First-principles data

DD-r2SCAN gives a defect pair of substitutional Al on the Si site and substitutional Al on the Si site in 4H-silicon carbide (most stable configuration of each charge state) (remark: not checked against measurements) a relaxation volume of the defect with charge -1, electron chemical potential at the VBM of 7.4 Å3, a V_rel (q = -1, EF = CBM) of 6.9 Å3, a sensitivity of the defect formation energy to biaxial tensile strain in the (001) plane, charge state -1, electron chemical potential at the VBM of -123 meV/%, a lowest slope of formation energy vs. tensile strain among defect orientations, uniaxial stress along [100], charge -1, Fermi level at the valence band maximum of -83 meV/% and a formation energy change per unit tensile strain under [100] uniaxial stress, highest value over orientations, q = -1, EF at the valence band maximum of 19 meV/%.
HSEsol predicts that a defect pair of substitutional Al on the Ge site and substitutional Al on the Ge site in argutite (germanium dioxide) (most stable configuration of each charge state) (remark: not checked against measurements) has a relaxation volume ΔV_rel of the 0 charge state of 0.8 Å3.
DD-r2SCAN gives an interstitial Rh atom in corundum (alumina) (most stable configuration of each charge state) (remark: not checked against measurements) a relaxation volume of the defect with charge +2, electron chemical potential at the VBM of 16.2 Å3 and a V_rel (q = +2, EF = CBM) of 32.3 Å3.
r2SCAN gives a defect pair of substitutional N on the O site and substitutional N on the O site in cubic yttrium oxide (Ia3̄, #206) (most stable configuration of each charge state) (remark: depends on the cell's size; not checked against measurements) a relaxation volume of the defect with charge +4, electron chemical potential at the VBM of 14.6 Å3, a V_rel (q = +4, EF = CBM) of 32.0 Å3, a minimum dE_f/dε over defect orientations for biaxial tensile strain in the (001) plane, q = +4, EF at the VBM of -193 meV/%, a largest (most positive) strain derivative of the formation energy among defect orientations, (001) biaxial tension, charge state +4, Fermi level at the valence band maximum of -98 meV/%, a lowest slope of formation energy vs. tensile strain among defect orientations, uniaxial stress along [110], charge +4, Fermi level at the valence band maximum of -116 meV/% and a formation energy change per unit tensile strain under [110] uniaxial stress, highest value over orientations, q = +4, EF at the valence band maximum of 3 meV/%.
r2SCAN gives a defect pair of substitutional C on the P site and substitutional C on the P site in InP (indium phosphide) (most stable configuration of each charge state) a relaxation volume of the defect with charge +2, electron chemical potential at the VBM of -5.0 Å3, a V_rel (q = +2, EF = CBM) of 22.4 Å3, a sensitivity of the defect formation energy to biaxial tensile strain in the (001) plane, charge state +2, electron chemical potential at the VBM of 19 meV/%, a lowest slope of formation energy vs. tensile strain among defect orientations, uniaxial stress along [110], charge +2, Fermi level at the valence band maximum of -5 meV/% and a formation energy change per unit tensile strain under [110] uniaxial stress, highest value over orientations, q = +2, EF at the valence band maximum of 25 meV/%.
DD-r2SCAN predicts that a defect pair of an interstitial Li atom and substitutional Ti on the Hf site in monoclinic hafnium oxide (P2₁/c, #14) (most stable configuration of each charge state) (remark: not checked against measurements) has a relaxation volume of the defect with charge -1, electron chemical potential at the VBM of 5.0 Å3 and a V_rel (q = -1, EF = CBM) of 3.7 Å3.
r2SCAN predicts that a defect pair of substitutional N on the O site and substitutional Al on the Zn site in ZnO (zinc oxide) (most stable configuration of each charge state) (remark: not checked against measurements) has a relaxation volume ΔV_rel of the 0 charge state of -3.2 Å3, a rate of change of formation energy with (001) in-plane biaxial tensile strain at charge 0 of 32 meV/%, a strain derivative of the defect formation energy for uniaxial stress along [100] (tensile strain positive), charge state 0, minimum over defect orientations of 8 meV/% and a rate of change of the formation energy with uniaxial-stress tensile strain along [100], q = 0, highest value over orientations of 9 meV/%.